Simulation summary

crystal	case	theory	adiabatic ionization energy [eV]
gaseous CBr2I	name: dibromoiodomethyl radical	r²SCAN-D4//ωB97X-D3(BJ)	7.65